Simulation summary

According to HSE06, Sr2NbSnO6 (I4/m) has a density of states N(E) averaged over approximately E_F ± 0.2 eV of 0.148 states/eV per atom.